Formula, System, Method, Remark, Result
SiO2 on fully strained Si0.75Ge0.25(110) (a∥ = a_Si), "Si dangling bond (backed by three Si, a centre of the Pb family) near the interface, d_int = 0.8 Å (in Si0.75Ge0.25, from interface #2)", TASK, one site in one model; the same calculation in HSE06 failed its lab check on Si and SiC, energy of the 0/-1 transition level relative to the valence-band edge of Si0.75Ge0.25 0.77 eV
H_i near the HfO2/SiO2/Si0.75Ge0.25(001) interface (Si0.75Ge0.25 strained to Si), "within Si0.75Ge0.25 at 0.4 Å from interface 4, formed by its lower (001) surface and SiO2, with bonds to 2 Si and 1 Si in charge states +1 and -1, respectively", r2SCAN meta-GGA, one site in one model; a metastable level in HSE06; the same calculation in HSE06 missed its lab check, energy of the +1/0 transition level relative to the valence-band edge of Si0.75Ge0.25 0.44 eV
interstitial H near the interface of pseudomorphic Si0.75Ge0.25 on Si(001), "1.3 Å into the Si0.75Ge0.25 from interface 1, bonded to 2 Si at charge +1, bonded to 1 Si at charge -1", HSE06 hybrid DFT, one site in one model; its depth differs with its charge; this method missed its lab check, energy of the +1/-1 transition level relative to the valence-band edge of Si0.75Ge0.25 0.51 eV; conduction band minimum of Si0.75Ge0.25 minus the (+1/-1) charge transition level 0.40 eV; thermodynamic transition level ε(+1/-1) relative to the Si valence band maximum 0.77 eV; CTL (+1/-1) depth below the Si CBM 0.35 eV